[r2SCAN+rVV10] individual Ag atom on the (110) surface of W: distance to the closest W atom at the transition state for the easiest surface hop = 2.70 Å, Δz from the clean surface's topmost atom, at the saddle point of the hop with the lowest activation energy = 2.30 Å, Bader charge at the transition state of the lowest-barrier hop = -0.15 e, magnitude of the Hirshfeld atomic spin population N↑ − N↓ of the adatom at the easiest hop's saddle point = 0.00 Bohr magnetons
[RPBE//r2SCAN+rVV10] (001) facet of SnF4, reaction Sn(acac)2* + F* + Hacac(g) → Sn(acac)3* + HF(g) at a top Sn atom (originally bonded to 6 F), in-plane supercell area: 1.65 nm2 (remark: not checked against measurements; a state may be metastable; crowded by its periodic images): energy change on ligand uptake = 1.63 eV